{"compound": "low-density a-InGaZnO₄ (ρ = 4.75 g/cm³)", "system": "Zn atom (bonded to 3 O; to 4 O without the defect; 3.36 Å from the defect) at interstitial H (charge -1; as a hydroxyl; nearest metals Ga at 2.4 Å, Zn at 2.6 Å, In at 2.8 Å, Zn at 3.3 Å and Zn at 3.4 Å)", "method": "DFT-r2SCAN", "remark": "such values missed their lab check; a learned potential made the glass; metals trap two of the electrons, and in HSE06 such forms are almost never as stable as charge +1; includes a lasting rearrangement of the glass", "⁶⁷Zn C_Q [MHz]": 48.0, "electric field gradient asymmetry parameter": 0.51}